{"formula": "Bi₂ScSbTe₆", "case": "two-dimensional structure", "xc": "MS2", "mean electron effective mass [electron masses]": 0.23}
{"formula": "Li₂AgAl", "sg": "Fm3̄m", "xc": "PET-OMat-S (machine-learned potential)", "remark": "without LO-TO splitting", "highest zone-center phonon frequency [cm⁻¹]": 383}